First-principles data

Ga5AlAsSb5 (space group Pmm2); PBEsol; formation energy -0.15 eV per atom